First-principles data

r²SCAN+rVV10 shifted to the HSE06 gap predicts that rhombohedral KNa2IrBr6 (R3, rhombohedral) has an E_onset (direct absorption, α = 1/μm) of 3.40 eV, a calculated optical absorption onset relative to Eg of 0.04 eV, an E_onset (direct absorption, α = 10/μm) of 3.57 eV, an α at 589 nm (direct transitions only) of 0.00 per μm and an ideal solar cell efficiency for a 0.5 μm thick absorber with direct absorption only of 1.7 %. DFT (r2SCAN) predicts that orthorhombic Ta5NbMo6 (Immm, orthorhombic) has an average atomic basin volume of tantalum from Bader analysis of 15.6 Å^3, an average atomic basin volume of niobium from Bader analysis of 14.7 Å^3 and an average atomic basin volume of molybdenum from Bader analysis of 17.8 Å^3. DFT (r2SCAN) gives tetragonal DyFe2B2 (I4/mmm, tetragonal) a bulk modulus B0 of 144 GPa. hybrid DFT (HSE06) predicts that monoclinic Ca3YMn3O3(BO3)4 (Pm, monoclinic) has a calculated E_gap of 3.1 eV. r²SCAN shifted to the HSE06 gap gives monoclinic Tl2Ni(CN)4 (P2_1/c, monoclinic) a n(589 nm) for E ⊥ bc of 2.02, a nc(589 nm) of 2.09 and a refractive index along the b axis at 589 nm of 2.12. DFT (r2SCAN) predicts that GaMoO4F (P4/nmm) has a bulk modulus divided by modulus of rigidity of 2.14, a compressional wave velocity of 6.23 km/s, a transverse speed of sound of 3.34 km/s, an average sound speed v_avg of 3.73 km/s, a Debye temperature (ΘD) of 472 K and a glass limit of κ_lat of 1.3 W/mK. DFT (r2SCAN) gives Ba2CaLa (P4mm) a shear modulus of 8.4 GPa, a modulus of elasticity in tension of 20.2 GPa, a Poisson's coefficient ν of 0.21, a ρ_calc of 3.56 g/cm^3, an inverse volume compressibility of 11.5 GPa and a universal anisotropy index (5G_V/GR + KV/KR − 6) of 0.64. r²SCAN+rVV10 predicts that Ga4SnTe7 (Pc) has a formation energy of -0.4 eV per atom. DFT (r2SCAN) predicts that monoclinic LiSbP2O7 (P2_1, monoclinic) has a Sb NQCC (absolute value) of 356 MHz and a highest zero-field quadrupole resonance frequency of the Sb nuclei of 106 MHz. DFT (r2SCAN) predicts that orthorhombic Mg5AuGa2 (Pbam, orthorhombic) has a 450 nm reflectance of 79 %, a 550 nm reflectance of 80 %, a 633 nm reflectance of 79 % and a 650 nm reflectance of 79 %. DFT (r2SCAN) predicts that rhombohedral Sc4Ru2PdZn (R-3m, rhombohedral) has a cell volume per atom of 17 Å³/atom. DFT (r2SCAN) predicts that SrAlO(BO3) (Pccn) has an E above hull of 1 meV/atom, a cohesive energy Ec of 6.41 eV per atom and a ρ_calc of 3.27 g/cm^3. DFT (r2SCAN) predicts that orthorhombic Hf6FeRh5 (Cmmm, orthorhombic) has a hafnium 5d occupation number per atom of 2.9, a band center ε_5d − EF of occupied Hf states of -3.09 eV, an iron 3d occupation number per atom of 6.9, a band center ε_3d − EF of occupied Fe states of -1.89 eV, a rhodium 4d occupation number per atom of 8.3 and a band center ε_4d − EF of occupied Rh states of -3.45 eV. DFT (r2SCAN) gives orthorhombic La2Pt8As (Amm2, orthorhombic) a stiffness coefficient c44 of 50.5 GPa, a stiffness coefficient c55 of 71.5 GPa and a stiffness coefficient c66 of 54.2 GPa. DFT (r2SCAN) gives LaFeAl3 (Pm-3m) a real permittivity ε′ at 633 nm of 9.5 and an imaginary dielectric function ε2(633 nm) of 17. DFT (r2SCAN) gives orthorhombic BaCu2Al3 (Cmcm, orthorhombic) a 450 nm reflectance of 58 %, a 550 nm reflectance of 57 %, a 633 nm reflectance of 57 % and a 650 nm reflectance of 57 %. DFT (r2SCAN) gives orthorhombic V4GeC2 (Cmcm, orthorhombic) a plasma frequency of 2.74 eV, a r.m.s. Fermi speed of 2.33 ×10⁵ m/s, a ρλ of 16.3 ×10⁻¹⁶ Ω m², a minimum plasma energy ħω_p of 2.48 eV, a maximum plasma frequency of 3.07 eV and a ρλ product along the best axis of 12.7 ×10⁻¹⁶ Ω m². r²SCAN+SOC predicts that rhombohedral GeP2S6 (R3, rhombohedral) has a valence-band spin splitting of 8 meV and a spin splitting of the conduction band of 0.00 meV. r²SCAN+rVV10 predicts that rhombohedral Ba5La3Te8 (R-3m, rhombohedral) (remark: metallic, and in good metals electrons carry most of the heat) has a bulk modulus divided by modulus of rigidity of 1.85, a compressional wave velocity of 3.56 km/s, a transverse speed of sound of 1.99 km/s, an average sound speed v_avg of 2.22 km/s, a Debye temperature (ΘD) of 195 K and a glass limit of κ_lat of 0.37 W/mK. DFT (r2SCAN) predicts that monoclinic La3Pt4In7 (C2/m, monoclinic) has a shortest Pt–In bond length of 2.71 Å and a shortest La–Pt bond length of 3.17 Å. r²SCAN+rVV10 predicts that monoclinic Au5Sn2Sb2 (C2/m, monoclinic) has a cell volume per atom of 24 Å³/atom. DFT (r2SCAN) gives La2FeN3 (Immm) an average net Bader charge per La atom of 1.84 e, an average net Bader charge per Fe atom of 1.06 e and an average net Bader charge per N atom of -1.58 e. DFT (r2SCAN) gives hexagonal V3SiS6 (P6_3/mcm, hexagonal) an ab-plane effective electron mass of 1.8 m_0 and a me* along c of 1.0 m_0. DFT (r2SCAN) predicts that NaLiCa2F6 (R3) has a calculated min. direct gap of 7.82 eV.